First-principles data

1. Cs₂Se₃ (space group No. 36): r2SCAN+rVV10 change of the mean refractive index with pressure 127.25 10⁻³ per GPa, largest stress-optic coefficient 125.59 per TPa, largest acousto-optic figure of merit for longitudinal sound 697.51 10⁻¹⁵ s³/kg, largest Brillouin figure n⁷p²/ρv 5026 10⁻⁹ m² s/kg